First-principles data

Ru2HfGa (P4/mmm) by r2SCAN meta-GGA => first-neighbor distance r(Ru–Ga) 2.65 Å, first-neighbor distance r(Ru–Hf) 2.76 Å
Pu2ONBr (C2/m) by r2SCAN meta-GGA => volume 21 Å3/atom